compound, system, functional, remark, electric quadrupole coupling constant C_Q of the O-17 nucleus [MHz]
amorphous InGaZnO4 (cooled at 270 K/ps), "O atom (bonded to 2 In, 1 Ga and 1 Zn at 1.84 to 2.20 Å), defect-free, quenched sample 7", r2SCAN with semicore states, such values missed their lab check; a learned potential made the glass, 2.98